First-principles data

crystal & space group & system & theory & remark & gallium-69 contact hyperfine constant [MHz] & dipolar hyperfine coupling T(⁶⁹Ga) (A∥ = A$_{iso}$ + 2T) [MHz] \\
\hline
β-Ga2O3 & C2/m & In on Ga's site next to interstitial O, charge -1, spin 1/2, on the Ga site with 6 O at a mean 2.00 Å, about C1 symmetry, nucleus: Ga with 6 O at 1.85 to 2.10 Å, 3.36 Å from the atom with the most spin & PBEsol on HSE06 geometries & this charge is never the stable one; the isotropic part lacks core polarization & -29.4 & 0.72 \\
wurtzite gallium mononitride & - & complex formed by fluorine at an interstitial site and a scandium-on-gallium substitution, charge 0, spin 1/2, about Cs symmetry, nucleus: Ga with 4 N at 1.89 to 1.96 Å, 1.89 Å from the atom with the most spin & DD-PBE0 on HSE06 geometries & this charge is never the stable one; the isotropic part lacks core polarization & -98.3 & 2.91 \\